Computed values

V_Si near the interface of Si₀.₅Ge₀.₅ grown pseudomorphically on Si(001), 3.4 Å into the Si from interface 1
functional: TASK
remark: one site in one model; the defect moves or rebonds away from this site; the same calculation in HSE06 missed its lab check
ε(0/-1) − E_VBM, Si₀.₅Ge₀.₅: 0.09 eV
ε(-1/-2) − E_VBM, Si₀.₅Ge₀.₅: 0.19 eV

Ge vacancy near the SiO₂/Si₀.₅Ge₀.₅(001) interface (Si₀.₅Ge₀.₅ strained to Si), 9.0 Å into the Si0.5Ge0.5 from interface 2, at a site bonded to 2 Ge + 2 Si
functional: HISS
remark: one site in one model; a nearby site is lower; a lower state of another sort isn't counted; not converged with the cell's size; the same calculation in HSE06 missed its lab check
ε(0/-1) − E_VBM, Si₀.₅Ge₀.₅: 0.39 eV
ε(-1/-2) − E_VBM, Si₀.₅Ge₀.₅: 0.69 eV

extra oxygen atom in an interstitial position near the boundary between HfO₂/SiO₂ and the (001) face of Si₀.₅Ge₀.₅ strained to match silicon, 0.1 Å into the amorphous SiO2 from interface 1, the upper (001) face of Si0.5Ge0.5 against SiO2, bonded to 2 Si at charge 0, bonded to 2 Si at charge -2
functional: HSE06
remark: one site in one model; one charge is only metastable; the defect moves or rebonds away from this site; not converged with the cell's size; this method missed its lab check
ε(-1/-2) − E_VBM, Si₀.₅Ge₀.₅: 0.96 eV
trap depth below the Si₀.₅Ge₀.₅ conduction band edge, -1/-2 transition: -0.23 eV
ε(-1/-2) − E_VBM, a-SiO₂: 5.45 eV
E_C − E_t (-1/-2, a-SiO₂): 2.02 eV
ε(-1/-2) − E_VBM, a-HfO₂: 4.67 eV
E_C − E_t (-1/-2, a-HfO₂): 0.88 eV